Simulation summary

Formula  Symmetry  Theory  Incompressibility [GPa]
rhombohedral Ni3IrHf4  R-3m, #166  MACE-MPA-0 (machine-learned potential)  160